With PBEsol (partly with r²SCAN force constants) + T-matrix and Boltzmann transport, we obtain for a Cu-for-Si substitution in 3C-carborundum (neutral defect with 3 unpaired electrons, concentration 1 × 10²⁰ cm⁻³) (remark: the same calculation in r2SCAN missed its lab check; leaves out scattering by the defect's spin or reorientation; from a small supercell, whose images affect the defect strongly) an avg. phonon-defect relaxation rate 1/τ_def (f = 2 THz) of 0.29 ns⁻¹, an avg. phonon-defect relaxation rate 1/τ_def (f = 3 THz) of 2.5 ns⁻¹, an avg. phonon-defect relaxation rate 1/τ_def (f = 4 THz) of 26 ns⁻¹, an avg. phonon-defect relaxation rate 1/τ_def (f = 6 THz) of 130 ns⁻¹, an avg. phonon-defect relaxation rate 1/τ_def (f = 8 THz) of 79 ns⁻¹ and an avg. phonon-defect relaxation rate 1/τ_def (f = 12 THz) of 110 ns⁻¹.